Calculated properties

In the lab, LiI (Fm-3m) shows a band gap of 6.1 eV (rock salt, mostly low-temperature values). We ran DFT (PBEsol) on LiI (Fm-3m) and found that its calculated E$_{g}$ is 4.3 eV.